DFT results

Crystal, Symmetry, System, Functional, Substitution energy [eV]
Cu3AsS4, P-43m, "W substituting for As, 1 in 4", optPBE-vdW, -1.29